DFT results

| formula | symmetry | case | theory | remark | result |
|---|---|---|---|---|---|
| Al2Ge2O7 | #15 | - | PBE | doubtful | reciprocal of the direction-averaged inverse hole effective mass 4.270 mₑ |
| Ca2SrTi3O9 | Amm2 | -3% uniaxial strain along [100] | PBEsol | - | length of lattice vector a 3.735 angstrom; unit-cell edge length b 16.57 angstrom; lattice constant c 5.573 angstrom; volumetric mass density 4.385 g cm⁻³; nearest-neighbor distance averaged over all atoms 1.974 angstrom; min. Ca–1NN distance 2.389 angstrom |
| Hf2SSe3 | #164 | ordered P-3m1 structure with 12% unlike-atom pairs | PET-MAD-S 1.6+D3(BJ) (machine-learned potential) | - | formation enthalpy -1.6 eV/atom |
| Al6N5P | P3m1 | +2% biaxial strain in the (0001) plane | PET-MAD-S 1.6 (machine-learned potential) | - | E_strain 8.916 meV/atom; average in-plane stress (σ_xx + σ_yy)/2 (tensile > 0) 5.953 GPa |
| WMoS2Te2 | - | 2D form, isotropic in-plane strain of +2.4% | PBEsol | doubtful | reciprocal of the direction-averaged inverse hole effective mass 0.497 mₑ |
| Ti4MoN5 | #166 | -2% isotropic strain within the (0001) plane | PBE | doubtful | DOS near E_F (about ±0.2 eV) 0.398 states/eV per atom; E_strain 12.89 meV/atom |
| FePt2Ni | #47 | uniaxially strained by +1.2% along [001] | PBEsol | - | net magnetic moment μ 1.0 μB per atom |
| CdGe4Se2Te3 | #107 | - | PBE | - | volumetric mass density 5.855 g cm⁻³; nearest-neighbor distance averaged over all atoms 2.742 angstrom; length of lattice vector a 4.145 angstrom; lattice constant c 31.16 angstrom; average distance from the Cd site to its 5 nearest neighbors 2.987 angstrom |
| chromium difluoride | #14 | uniaxially strained by +0.75% along [100] | LAK | - | calculated E_gap 1.5 eV |
| cerium monoxide | #225 | -1.5% isotropic strain within the (111) plane | PBEsol | - | average volume per atom 15 Å^3/atom |
| CuGaTe2 | R-3m | on the lattice of CuAlTe2 | PBEsol | - | nearest-neighbor distance averaged over all atoms 2.758 angstrom; average distance from the Ga site to its 6 nearest neighbors 2.861 angstrom |
| WMoO6 | #38 | uniaxially strained by -1.5% along [010] | r2SCAN | - | average volume per atom 14 Å^3/atom |
| TiSiO4 | Pmma | - | vdW-DF-cx | doubtful | reciprocal of the direction-averaged inverse hole effective mass 1.311 mₑ |
| WMo2S4TeSe | - | 2D form, isotropic in-plane strain of -3% | LAK | doubtful | electron affinity (EA) 3.4 eV |
| Ba3In2O3Se3 | #44 | - | PBEsol | - | calculated direct gap E_g,dir 0.477 eV |
| ZrTi3O8 | #115 | - | PET-OMat-S (machine-learned potential) | - | average volume per atom 12 Å^3/atom |